Calculated properties

SevenNet-l3i5 (machine-learned potential) gives ScIrCo<sub>4</sub> (F-43m) an isotropic aggregate V<sub>P</sub> of 5.101 km s⁻¹, a speed of sound (shear waves, polycrystal) of 2.673 km s⁻¹ and a θ<sub>D</sub> from the mean sound velocity of 378.4 K.
MACE-MPA-0 (machine-learned potential) gives Ba<sub>2</sub>TiNbO<sub>6</sub> (Fm-3m) an isotropic aggregate V<sub>P</sub> of 6.656 km s⁻¹, a speed of sound (shear waves, polycrystal) of 3.767 km s⁻¹ and a θ<sub>D</sub> from the mean sound velocity of 520.0 K.
PBEsol gives MoWPt8 (P4/m) an isotropic aggregate V<sub>P</sub> of 4.813 km s⁻¹, a speed of sound (shear waves, polycrystal) of 2.496 km s⁻¹ and a θ<sub>D</sub> from the mean sound velocity of 337.4 K.
PET-OMAD-S (machine-learned potential) predicts that InAlGaP3 (Cc) has an isotropic aggregate V<sub>P</sub> of 5.671 km s⁻¹, a speed of sound (shear waves, polycrystal) of 3.096 km s⁻¹ and a θ<sub>D</sub> from the mean sound velocity of 367.7 K.
PET-OMAD-S (machine-learned potential) predicts that In<sub>4</sub>Ga<sub>2</sub>As<sub>3</sub>PSb<sub>2</sub> (P1) has an isotropic aggregate V<sub>P</sub> of 3.973 km s⁻¹, a speed of sound (shear waves, polycrystal) of 2.149 km s⁻¹ and a θ<sub>D</sub> from the mean sound velocity of 236.0 K.
PET-OMAD-S (machine-learned potential) predicts that RuGe (Pm-3m) has an isotropic aggregate V<sub>P</sub> of 5.551 km s⁻¹, a speed of sound (shear waves, polycrystal) of 2.811 km s⁻¹ and a θ<sub>D</sub> from the mean sound velocity of 394.4 K.
AM05 predicts that HfZr<sub>3</sub>Ir<sub>4</sub>As<sub>4</sub> (P-43m) has an isotropic aggregate V<sub>P</sub> of 4.844 km s⁻¹, a speed of sound (shear waves, polycrystal) of 2.439 km s⁻¹ and a θ<sub>D</sub> from the mean sound velocity of 306.9 K.
PBEsol gives W<sub>2</sub>Cr<sub>3</sub>Fe (Amm2) an isotropic aggregate V<sub>P</sub> of 5.713 km s⁻¹, a speed of sound (shear waves, polycrystal) of 2.846 km s⁻¹ and a θ<sub>D</sub> from the mean sound velocity of 407.6 K.
PBEsol gives Rb<sub>2</sub>AcYTe<sub>3</sub>S (Pm) an isotropic aggregate V<sub>P</sub> of 3.059 km s⁻¹, a speed of sound (shear waves, polycrystal) of 1.764 km s⁻¹ and a θ<sub>D</sub> from the mean sound velocity of 175.2 K.
PET-OMAD-S (machine-learned potential) gives Ti<sub>3</sub>W<sub>5</sub> (Im-3m) an isotropic aggregate V<sub>P</sub> of 4.370 km s⁻¹, a speed of sound (shear waves, polycrystal) of 1.815 km s⁻¹ and a θ<sub>D</sub> from the mean sound velocity of 245.1 K.
PBEsol gives SnPbGe<sub>3</sub>Si<sub>3</sub> (Pm) an isotropic aggregate V<sub>P</sub> of 4.588 km s⁻¹, a speed of sound (shear waves, polycrystal) of 2.642 km s⁻¹ and a θ<sub>D</sub> from the mean sound velocity of 299.6 K.
PBEsol gives Al<sub>2</sub>BiSbO<sub>8</sub> (Immm) an isotropic aggregate V<sub>P</sub> of 7.143 km s⁻¹, a speed of sound (shear waves, polycrystal) of 3.994 km s⁻¹ and a θ<sub>D</sub> from the mean sound velocity of 599.9 K.
PBEsol gives NbTiMo<sub>4</sub> (Cmm2) an isotropic aggregate V<sub>P</sub> of 6.094 km s⁻¹, a speed of sound (shear waves, polycrystal) of 3.037 km s⁻¹ and a θ<sub>D</sub> from the mean sound velocity of 405.4 K.
PET-OMAD-S (machine-learned potential) predicts that GaB3N4 (P-43m) has an isotropic aggregate V<sub>P</sub> of 11.52 km s⁻¹, a speed of sound (shear waves, polycrystal) of 7.032 km s⁻¹ and a θ<sub>D</sub> from the mean sound velocity of 1201 K.
PET-OMat-S (machine-learned potential) predicts that Ga<sub>3</sub>AlSbAs<sub>3</sub> (Pm) has an isotropic aggregate V<sub>P</sub> of 4.590 km s⁻¹, a speed of sound (shear waves, polycrystal) of 2.699 km s⁻¹ and a θ<sub>D</sub> from the mean sound velocity of 303.7 K.
PBEsol predicts that Hf<sub>6</sub>Se<sub>5</sub>S (P-62m) has an isotropic aggregate V<sub>P</sub> of 4.787 km s⁻¹, a speed of sound (shear waves, polycrystal) of 2.803 km s⁻¹ and a θ<sub>D</sub> from the mean sound velocity of 351.1 K.
r2SCAN predicts that trinickel nitride (P-6m2) has an isotropic aggregate V<sub>P</sub> of 6.252 km s⁻¹, a speed of sound (shear waves, polycrystal) of 3.221 km s⁻¹ and a θ<sub>D</sub> from the mean sound velocity of 506.4 K.
PBEsol predicts that perovskite YRuO<sub>3</sub> has an isotropic aggregate V<sub>P</sub> of 6.497 km s⁻¹, a speed of sound (shear waves, polycrystal) of 3.098 km s⁻¹ and a θ<sub>D</sub> from the mean sound velocity of 464.2 K.
PBEsol gives La<sub>2</sub>PdPtIn<sub>2</sub>Ga<sub>4</sub> (C222) an isotropic aggregate V<sub>P</sub> of 4.159 km s⁻¹, a speed of sound (shear waves, polycrystal) of 2.201 km s⁻¹ and a θ<sub>D</sub> from the mean sound velocity of 268.1 K.
PET-OMAD-S (machine-learned potential) predicts that TaW<sub>2</sub>Ru (F-43m) has an isotropic aggregate V<sub>P</sub> of 4.913 km s⁻¹, a speed of sound (shear waves, polycrystal) of 2.498 km s⁻¹ and a θ<sub>D</sub> from the mean sound velocity of 333.7 K.
GFN1-xTB (tight binding) gives CaMgTi4O8 (Amm2) an isotropic aggregate V<sub>P</sub> of 6.738 km s⁻¹, a speed of sound (shear waves, polycrystal) of 3.778 km s⁻¹ and a θ<sub>D</sub> from the mean sound velocity of 621.4 K.
PET-OMAD-S (machine-learned potential) gives CuInSn (F-43m) an isotropic aggregate V<sub>P</sub> of 3.386 km s⁻¹, a speed of sound (shear waves, polycrystal) of 1.539 km s⁻¹ and a θ<sub>D</sub> from the mean sound velocity of 187.3 K.
PBEsol predicts that Nb4CoIr3 (I4/mmm) has an isotropic aggregate V<sub>P</sub> of 5.410 km s⁻¹, a speed of sound (shear waves, polycrystal) of 2.728 km s⁻¹ and a θ<sub>D</sub> from the mean sound velocity of 368.0 K.
PBEsol predicts that antiperovskite Sr3NSb (Pm-3m) has an isotropic aggregate V<sub>P</sub> of 4.655 km s⁻¹, a speed of sound (shear waves, polycrystal) of 2.915 km s⁻¹ and a θ<sub>D</sub> from the mean sound velocity of 317.8 K.